According to DD-PBE0 on HSE06 geometries, Zn(Si) in 4H-silicon carbide (4H, q = 0, S = 1, Si(h) site, approx. Cs symmetry) has a combined contribution of all carbon atoms to the net spin magnetisation of 1.74 electrons, a combined contribution of all silicon atoms to the net spin magnetisation of 0.10 electrons and a combined contribution of all zinc atoms to the net spin magnetisation of 0.15 electrons.
At the DFT-HSE06 level, C on Si's site next to a vacancy of N in β-Si3N4 (P63/m) (charge -2, spin 1/2, on the N site with 3 Si at a mean 1.74 Å, about C1 symmetry) shows a combined contribution of all carbon atoms to the net spin magnetisation of 0.70 electrons, a combined contribution of all nitrogen atoms to the net spin magnetisation of 0.19 electrons and a combined contribution of all silicon atoms to the net spin magnetisation of 0.12 electrons.